crystal  case  theory  remark  result
surface step Al(acac)(CH3)* → Al(CH3)* + acac* on the rhodium (100) surface  acac: acetylacetonate  optB88-vdW//rev-vdW-DF2  the same calculation in rev-vdW-DF2 missed its lab check  activation energy from the adsorbed reactant 1.17 eV
reaction MoHCp(CO)3* → MoH(CO)3* + (Cp)* on Mo(110) precovered with 9.1 NH per nm²  simulation cell of 1.75 nm² in the surface plane  RPBE//rev-vdW-DF2  an adsorbed state may be short-lived; it may split as it lands; the layer has a lower arrangement that the search missed; the barrier may be far too high, as the path may not begin at the reactant's lowest pose; only an estimate, as no saddle converged  activation energy from the adsorbed reactant 2.92 eV
formation of CH3CHOH* and H* from CH3CH2OH* on the Ir(111) slab with EtCp preadsorbed at a surface density of 1.9 nm⁻²  simulation cell of 1.61 nm² in the surface plane  optB88-vdW//rev-vdW-DF2  the same calculation in rev-vdW-DF2 missed its lab check on clean surfaces' barriers  activation energy from the adsorbed reactant 0.80 eV; activation barrier for the back reaction starting from separately adsorbed products 0.75 eV